Simulation summary

At the PBE0-D3(BJ)//ωB97X-D3(BJ) level, the gas-phase dissociation GaMe2(nBu) → GaMe(nBu) + CH3 (remark: not checked against measurements) shows a bond cleavage energy at 0 K of 3.12 eV.